DFT results

Formula, Space group, Case, Functional, Remark, Result
NiSe2, -, isolated sheet, MS1, -, electron affinity 4.7 eV
ScOCl, -, "Te substituting for Cl in a sheet, 1 in 8", r2SCAN, doubtful, electron affinity 5.8 eV
monoclinic Ca6SeTe2S3, C2, -, r2SCAN, -, mean distance from Te to its 6 nearest neighbours 3.090 Å; mean distance from S to its 6 nearest neighbours 2.935 Å
HfSe2, -, isolated sheet, r2SCAN, -, electron affinity 4.9 eV
La2Zn4InGa3, P-4m2, "neutral N interstitial, 30-atom cell", BEEF-vdW, -, density of states within about 0.4 eV of the Fermi level 0.333 states/eV per atom
trigonal Mg6Ir2Ag(11-20) slab, P-3m1, 6.8 Å thick, LDA, -, work function 3.6 eV
BaCaTi2O6, Pmm2, -, HISS, -, mean electron effective mass 0.71 electron masses
monoclinic ordered Mg0.2Cd0.2Zn0.6Te(010) slab, Cm, 8.8 Å thick, r2SCAN, -, surface energy 0.3 J/m²
orthorhombic TiMo3S6Se2, Pmm2, "neutral missing Mo atom (next to 6 S), supercell size: 24 atoms, reference: pure elements", HSE06+D3(BJ), doubtful: it includes the strain energy of another functional's geometry, formation energy 4.8 eV
tetragonal Pd4Te(110) slab, P-421c, 15.2 Å thick, HSE06, -, work function 4.8 eV
monoclinic Ir2O2F3(001) slab, C2/c, 10.8 Å thick, r2SCAN, -, work function 6.0 eV
tetragonal Pt2ZnGa2(100) slab, P4/mbm, 13.9 Å thick, optPBE-vdW, doubtful: it includes the strain energy of another functional's geometry, surface energy 1.3 J/m²
cubic La4PoTe3, Pm-3m, "neutral missing La atom (next to 6 Te), periodic cell with 32 atoms", r2SCAN+SOC, -, density of states within about 0.4 eV of the Fermi level 0.653 states/eV per atom
orthorhombic PtAuB2, F222, -, r2SCAN, doubtful: two programs disagree under PBEsol, reflectance at 589 nm 38.52 %; refractive index at 193 nm 1.673
CaFeTeO6, P312, "neutral H interstitial, 27-atom cell", HLE17, -, calculated gap between filled and empty levels 0.061 eV
W7Mo, Im-3m, "neutral W vacancy (next to 8 W), 32-atom cell, W-rich", HSE06, doubtful: it includes the strain energy of another functional's geometry, formation energy 4.2 eV